* La2AsBi (space group R-3m), (10-10) surface, 7.7 Å film: PBEsol specific surface energy 1.14 J m-2
* tetragonal Nb1 O4 Rh1 (110) (space group I41md), film 11.9 angstroms in thickness: mBEEF (remark: doubtful: it includes the strain energy of another functional's geometry) specific surface energy 1.07 J m-2
* rhombohedral ordered InTe0.5S0.5 (space group R3m), two-dimensional crystal, layer number N = 1: r²SCAN+SOC (remark: doubtful) E_vac − E_VBM 5.59 eV
* Y5Sc3Sb8 (space group R-3m), neutral Y vacancy (site 2 of 3), 32-atom cell, from the pure elements: HSE06 (remark: doubtful: it includes the strain energy of another functional's geometry) ΔEf 5.38 eV
* YSi2 (space group P6/mmm), Ag substituting for Y, 1 in 8: rMS-RPBEl mean density of states in a window of roughly ±0.4 eV centred on EF 0.467 states/eV per atom
* orthorhombic Mn1 Ta2 W1 (100) (space group Pmma), film 8.9 angstroms in thickness: BEEF-vdW (remark: doubtful: it includes the strain energy of another functional's geometry) specific surface energy 2.97 J m-2
* orthorhombic Ag1 S4 Y1 Zr1 (space group Imma), Cl at the S position (ClS) (next to 1 Ag, 2 Y and 1 Zr), 1 of 16 replaced: r2SCAN energy of substitution -0.30 eV
* tetragonal Al2 Mg1 Se4 (space group I-4), As at the Se position (AsSe), 1 of 20 replaced: HSE06 (remark: doubtful) theoretical largest energy gap near the Fermi level 1.874 eV